Computed values

Crystal, Space group, System, Theory, Remark, Defect formation energy [eV]
intermetallic TiRh7, Fm-3m, "neutral Rh on the Ti site (Rh(Ti)), 32-atom host supercell, Ti-rich regime", WC, doubtful: it includes the strain energy of another functional's geometry, 3.29
intermetallic ZrAuGaSn, Pmmm, "neutral Au on the Zr site (Au(Zr)), 32-atom supercell, elemental reference states", PET-OMAD-S (machine-learned potential), -, 2.43
ZrVMn4, F-43m, "neutral Mn vacancy, 24-atom cell, from the pure elements", MACE-MPA-0 (machine-learned potential), -, 2.05
intermetallic Au2AgIn2, Pmmn, "neutral In monovacancy (V(In)) (10-fold site), 30-atom supercell, elemental reference states", PBEsol, -, 1.38